{"compound": "anti-ReO3 Cu3N", "system": "-3.6% uniaxial strain along [001]", "method": "DFT-HSE06", "calculated band gap [eV]": 0.75, "measured": "unstrained Cu3N (Pm-3m): band gap = 1.75 eV"}
{"compound": "W2GeSi3", "space_group": "Cmmm", "method": "DFT-PBEsol", "lattice constant a [Å]": 6.459, "lattice constant b [Å]": 15.81, "lattice constant c [Å]": 3.229, "density [g/cm³]": 10.57, "mean distance to the nearest neighbour [Å]": 2.612, "shortest distance from W to its first shell of neighbours [Å]": 2.608}